{"compound": "tripotassium hydrogen diselenate", "space_group": "C2/m", "method": "DFT (r2SCAN)", "electron band mass [m_0]": 0.59}
{"compound": "Bi2SSb2Te5", "space_group": "Cm", "system": "two-dimensional structure, 1 monolayer", "method": "SCAN", "electron band mass [m_0]": 0.11}
{"compound": "strontium gallium phosphide Sr3Ga2P4", "space_group": "C2/c", "method": "DFT (PBEsol)", "electron band mass [m_0]": 0.36}
{"compound": "barium tantalum sulfide BaTa2S6", "space_group": "C2/m", "method": "optB88-vdW", "electron band mass [m_0]": 0.72}
{"compound": "La3O12ScSn2Sr2", "space_group": "R3", "method": "DFT (PBEsol)", "electron band mass [m_0]": 0.53}
{"compound": "Be2Mg4S3Se2Te", "space_group": "Cm", "method": "hybrid DFT (HSE06)", "electron band mass [m_0]": 0.27}
{"compound": "Hf2SSe5Zr", "space_group": "Cm", "method": "DFT (r2SCAN)", "remark": "doubtful", "electron band mass [m_0]": 0.53}
{"compound": "NaLi3Ti4Ir4Sn4", "space_group": "P-43m", "method": "DFT (PBEsol)", "electron band mass [m_0]": 0.82}
{"compound": "Cd5SSe3Te", "space_group": "R3m", "method": "HSE12s", "electron band mass [m_0]": 0.12}
{"compound": "Bi5SbTe9", "space_group": "Cm", "method": "rev-vdW-DF2", "remark": "doubtful: the gap is so narrow that the bands may be inverted", "electron band mass [m_0]": 0.09}
{"compound": "WSTe", "space_group": "Imm2", "system": "sheet, 1 layer", "method": "r2SCAN+D3(BJ)", "electron band mass [m_0]": 0.38}
{"compound": "SiTe3Y", "space_group": "P-31m", "system": "two-dimensional structure, 3L", "method": "optB88-vdW", "electron band mass [m_0]": 0.34}
{"compound": "sodium lithium beryllium arsenide NaLiBe2As2", "space_group": "P-3m1", "method": "sX-LDA", "electron band mass [m_0]": 0.37}
{"compound": "LuSbO4", "space_group": "P4/nbm", "method": "DFT (PBEsol)", "electron band mass [m_0]": 0.32}
{"compound": "cadmium(II) iodide", "space_group": "R-3m", "system": "two-dimensional structure, 3L", "method": "r2SCAN+D3(BJ)-ATM", "electron band mass [m_0]": 0.49}
{"compound": "MgPbSSe", "space_group": "P-6m2", "method": "HISS", "remark": "doubtful", "electron band mass [m_0]": 0.62}
{"compound": "Hf2SnN4", "space_group": "Cmcm", "method": "mTASK", "electron band mass [m_0]": 0.67}
{"compound": "ThOHCl", "space_group": "R-3m", "system": "sheet, 1 layer", "method": "r2SCAN+D3(BJ)", "electron band mass [m_0]": 3.15}
{"compound": "scandium niobate", "space_group": "I41/a", "method": "DFT (r2SCAN)", "electron band mass [m_0]": 1.84}
{"compound": "Ba2Cu2SSe2", "space_group": "P-1", "method": "DFT (r2SCAN)", "remark": "doubtful", "electron band mass [m_0]": 0.37}
{"compound": "Bi3Cl4SbSe4", "space_group": "Cm", "method": "DFT-LDA", "electron band mass [m_0]": 0.25}
{"compound": "niobium molybdenum oxide Nb2Mo2O11", "space_group": "R-3m", "method": "MS2", "electron band mass [m_0]": 0.67}
{"compound": "sodium radium tin selenide Na2RaSnSe4", "space_group": "I-42m", "method": "DFT (r2SCAN)", "electron band mass [m_0]": 0.28}
{"compound": "silver chromium thiophosphate", "space_group": "P2/c", "method": "r2SCAN+rVV10", "remark": "not the ground state", "electron band mass [m_0]": 1.48}
{"compound": "ordered In0.5Al0.5S", "space_group": "Pnma", "method": "r2SCAN+rVV10", "electron band mass [m_0]": 0.29}
{"compound": "KICl2", "space_group": "P63/mmc", "method": "DFT (PBEsol)", "electron band mass [m_0]": 0.84}
{"compound": "CsLiCu2Br4", "space_group": "I222", "method": "DFT-LDA", "electron band mass [m_0]": 0.50}
{"compound": "cesium silver bismuth chloride", "space_group": "I4/m", "method": "SG4", "electron band mass [m_0]": 0.38}
{"compound": "AlGaRb2SSe3", "space_group": "P1", "method": "hybrid DFT (HSE06)", "electron band mass [m_0]": 0.30}
{"compound": "ordered GaP0.4As0.6", "space_group": "Imm2", "method": "DFT (PBEsol)", "electron band mass [m_0]": 0.06}
{"compound": "magnesium zinc cadmium sulfide Mg2ZnCdS4", "space_group": "Cm", "method": "PBEsol+D3(BJ)", "electron band mass [m_0]": 0.20}
{"compound": "tin platinum oxide SnPtO4", "space_group": "C2/m", "system": "two-dimensional structure, 3L", "method": "r2SCAN+rVV10", "remark": "doubtful", "electron band mass [m_0]": 0.70}